cubic BN, Be_B-C_B, net charge 0 e
functional: r2SCAN meta-GGA
mean Bader charge per atom for 3 B atoms lying 3.4 Å from the defect center: 2.20 e
net atomic charge from Bader analysis for one B atom 3.8 Å from the center of the defect: 2.20 e